Calculated properties

[DFT-r2SCAN] Ga-Zn-O in the amorphous phase (Ga:Zn at. ratio 5:1), O atom (neighbours Ga at 1.84 Å (which has 3 O), Ga at 1.86 Å (4 O), Zn at 2.04 Å (5 O); 3.13 Å from the defect) at an O vacancy holding one H (charge 0; as H on metal; the missing O was bonded to 3 Ga; nearest metals Ga at 1.5 Å, Ga at 2.9 Å, Ga at 3.1 Å, Ga at 3.2 Å and Ga at 3.3 Å) (remark: a learned potential made the glass; this form is never the stable one in HSE06): spin-up minus spin-down s-electron count in the atomic PAW sphere = 0.006 electrons, spin-up minus spin-down p occupancy of the atom's PAW sphere = 0.068 electrons
[DFT-r2SCAN] Ga-Zn-O in the amorphous phase (Ga:Zn at. ratio 2:1), H atom (neighbours Ga at 1.86 Å (which has 4 O); nearest O at 2.43 and 2.44 Å; H at 0.922 Å) at an O vacancy holding two H (charge +1; as H2; the missing O was bonded to 2 Ga and 2 Zn; nearest metals Ga at 2.2 Å, Ga at 2.3 Å, Zn at 2.3 Å, Zn at 2.4 Å and Zn at 3.4 Å) (remark: a learned potential made the glass; this form is never the stable one in HSE06): spin-up minus spin-down s-electron count in the atomic PAW sphere = 0.061 electrons